Calculated properties

r²SCAN predicts that a (100) slab of rock-salt yttrium nitride [Fm-3m] (outermost layer YN, subsurface YN) has a mean in-plane tensile surface stress of 2.6 N/m.